tetragonal scheelite BiVO4 (1 0 1) surface [I4_1/a], 9.3 Å film by PBEsol+U → IP 6.10 eV
ScGeBiTe4 [R3m], sheet, 1 layer by rev-vdW-DF2 (remark: doubtful) → IP 5.90 eV
Cd3HgS3Se [Cm], (010) surface, 6.3 Å film by vdW-DF2 → IP 6.20 eV
PtSe2Br2, neutral Se vacancy in a sheet, 20-atom cell by PBEsol (remark: doubtful) → IP 5.96 eV
W3Mo2S5Se5 [Cm], sheet, 1 layer by r2SCAN+D3(BJ) (remark: doubtful) → IP 5.60 eV
Cu2ZnI4 (1 0 1) surface [I-42m], 21.3 Å film by r²SCAN → IP 5.40 eV
FrRbMnF6 (1 1 0) surface [F-43m], 9.4 Å film by HISS → IP 10.32 eV
Li2BaSrSb2 (11-20) surface [P-3m1], 9.7 Å film by r²SCAN → IP 3.47 eV
MoO2Cl2 [Pmc2_1], sheet, 1 layer by LDA → IP 8.20 eV
Na4SnSe4 (0 0 1) surface [P-42_1c], 3.6 Å film by TM → IP 5.56 eV
GeS2 (0 1 0) surface [Fdd2], 15.0 Å film by TPSS → IP 6.29 eV
YbCeSe3 (1 1 0) surface [Cmcm], 15.2 Å film by MS0 (remark: 4f levels left out) → IP 4.96 eV